Simulation summary

1. Ga10Os3Er2 in P4/mbm: r2SCAN number of electrons in occupied 5d states per Er atom 2.3, centroid of the occupied Er 5d PDOS (E_F = 0) -3.00 eV, number of electrons in occupied 5d states per Os atom 7.1, centroid of the occupied Os 5d PDOS (E_F = 0) -2.50 eV, number of electrons in occupied 4s states per Ga atom 1.0, centroid of the occupied Ga 4s PDOS (E_F = 0) -7.15 eV
2. Bi2In6Co in P-62m: r²SCAN+rVV10 number of electrons in occupied 3d states per Co atom 8.0, centroid of the occupied Co 3d PDOS (E_F = 0) -1.43 eV, number of electrons in occupied 5s states per In atom 1.3, centroid of the occupied In 5s PDOS (E_F = 0) -4.95 eV, number of electrons in occupied 5p states per In atom 1.8, number of electrons in occupied 6s states per Bi atom 1.7
3. In4La3 in Immm: r2SCAN number of electrons in occupied 5d states per La atom 2.0, centroid of the occupied La 5d PDOS (E_F = 0) -1.27 eV, number of electrons in occupied 4f states per La atom 0.1, centroid of the occupied La 4f PDOS (E_F = 0) -0.90 eV, number of electrons in occupied 5s states per In atom 1.1, centroid of the occupied In 5s PDOS (E_F = 0) -5.50 eV
4. Be4B6O12Se in I-43m: r2SCAN number of electrons in occupied 2p states per B atom 1.1, occupied B 2p band center relative to the valence band maximum -6.70 eV, number of electrons in occupied 2p states per O atom 4.9, occupied O 2p band center relative to the valence band maximum -4.64 eV, number of electrons in occupied 4p states per Se atom 4.5, occupied Se 4p band center relative to the valence band maximum -0.40 eV
5. VCsAt3 in P6_3/mmc: r²SCAN+rVV10 number of electrons in occupied 5p states per Cs atom 6.0, occupied Cs 5p band center relative to the valence band maximum -8.81 eV, number of electrons in occupied 3d states per V atom 3.8, occupied V 3d band center relative to the valence band maximum -0.76 eV, number of electrons in occupied 6p states per At atom 5.5, occupied At 6p band center relative to the valence band maximum -2.41 eV
6. Ga2ZnNb in P4/mmm: r2SCAN number of electrons in occupied 4p states per Ga atom 2.3, centroid of the occupied Ga 4p PDOS (E_F = 0) -4.67 eV
7. SnZnZr4C2 in P-6m2: r2SCAN number of electrons in occupied 4d states per Zr atom 3.0, centroid of the occupied Zr 4d PDOS (E_F = 0) -2.37 eV, number of electrons in occupied 3d states per Zn atom 9.9, centroid of the occupied Zn 3d PDOS (E_F = 0) -6.70 eV, number of electrons in occupied 5s states per Sn atom 1.4, centroid of the occupied Sn 5s PDOS (E_F = 0) -7.50 eV
8. Ir2Re in Cmcm: r2SCAN number of electrons in occupied 5d states per Re atom 5.9, centroid of the occupied Re 5d PDOS (E_F = 0) -3.91 eV, number of electrons in occupied 5d states per Ir atom 7.8, centroid of the occupied Ir 5d PDOS (E_F = 0) -4.16 eV
9. Pt2Ge in P4/nmm: r2SCAN number of electrons in occupied 5d states per Pt atom 9.0, centroid of the occupied Pt 5d PDOS (E_F = 0) -3.85 eV, number of electrons in occupied 4s states per Ge atom 1.4, centroid of the occupied Ge 4s PDOS (E_F = 0) -10.10 eV, number of electrons in occupied 4p states per Ge atom 2.7, centroid of the occupied Ge 4p PDOS (E_F = 0) -5.36 eV
10. In3Zn4AgSr2 in P-4m2: r2SCAN number of electrons in occupied 5p states per In atom 3.3, centroid of the occupied In 5p PDOS (E_F = 0) -2.18 eV
11. KLiY2Cl8 in P2/m: r²SCAN+rVV10 number of electrons in occupied 3p states per K atom 6.0, occupied K 3p band center relative to the valence band maximum -10.62 eV, number of electrons in occupied 4d states per Y atom 1.6, number of electrons in occupied 3p states per Cl atom 5.5, occupied Cl 3p band center relative to the valence band maximum -1.22 eV
12. Co2S3 in Pbcn: r2SCAN number of electrons in occupied 3d states per Co atom 7.7, occupied Co 3d band center relative to the valence band maximum -2.42 eV, number of electrons in occupied 3p states per S atom 4.5, occupied S 3p band center relative to the valence band maximum -4.64 eV